Computed values

When (cyclopentadienyl)tris(dimethylamido)hafnium adsorbed on a full inhibitor layer of 2,2,6,6-tetramethyl-3,5-heptanedione (enol) (bound by Hthd + NH2* → C11H19O2* + NH3; 1.7 per nm²) on amorphous Si3N4 with 4.3 NH2 and 4.3 NH per nm² (1.16 nm² cell, gas at 10 Pa) is calculated with transition-state theory on r2SCAN+rVV10 (remark: not checked against measurements; one patch of a glass that a learned potential made; the slab has a lower form; with estimated vibrations), the log10(equilibrium coverage) of the molecularly adsorbed species at 250 °C, as a fraction of sites and with reactions neglected is -9.0. When methoxo(methyl)bis(methylcyclopentadienyl)hafnium adsorbed on amorphous SiO₂ with Si-bound CH₃ groups at an areal density of 4.1 nm⁻² (1.45 nm² supercell, gas pressure 10 Pa) is calculated with transition-state theory on ωB97M-V//r2SCAN+rVV10 (remark: not checked against measurements; one patch of a glass that a learned potential made; the slab may have a lower form), the log10(equilibrium coverage) of the molecularly adsorbed species at 250 °C, as a fraction of sites and with reactions neglected is -7.3. We ran transition-state theory on optB88-vdW//r2SCAN+rVV10 on bis(ethylcyclopentadienyl)ruthenium adsorbed on a full inhibitor layer of trimethylamine (bound by NMe3 → C3H8N* + ½ H2; 3.2 per nm²) on bare Ru(0001) (1.57 nm² cell, gas at 10 Pa) (remark: not checked against measurements; with estimated vibrations) and found that its log10(equilibrium coverage) of the molecularly adsorbed species at 250 °C, as a fraction of sites and with reactions neglected is -6.1. We ran transition-state theory on optB88-vdW//r2SCAN+rVV10 on bis(diethylamino)silane adsorbed on a full inhibitor layer of aniline (bound by aniline → C6H6N* + ½ H2; 2.0 per nm²) on bare W(110) (1.48 nm² cell, gas at 10 Pa) (remark: not checked against measurements; with estimated vibrations) and found that its log10(equilibrium coverage) of the molecularly adsorbed species at 250 °C, as a fraction of sites and with reactions neglected is 0.0. When Mo(CO)6 adsorbed on a full inhibitor layer of bis(dimethylamino)dimethylsilane (bound by SiMe2(NMe2)2 + H* → SiC4H12N* + C2H7N; 1.8 per nm²), less one molecule per cell, on a-Al₂O₃ slab with 7.2 surface OH per nm² (1.11 nm² supercell, gas pressure 10 Pa) is calculated with transition-state theory on ωB97M-V//r2SCAN+rVV10 (remark: not checked against measurements; one patch of a glass that a learned potential made; the slab has a lower form; with estimated vibrations), the log10(equilibrium coverage) of the molecularly adsorbed species at 250 °C, as a fraction of sites and with reactions neglected is -5.3.